DFT results

triclinic Cs$_2$Hg$_3$I$_8$ in #1, bromine on the iodine site (site 4 of 5), 1 of 16 replaced / r2SCAN / theoretical largest spacing between adjacent energy levels near the Fermi level: 2.111 eV / theoretical occupied-unoccupied gap: 2.111 eV
tetragonal La$_2$IrPt$_3$Ga$_4$ in #115, neutral vacant lanthanum site, 30 atoms per supercell / r2SCAN / density of states within about 0.4 eV of the Fermi energy: 0.517 states/eV per atom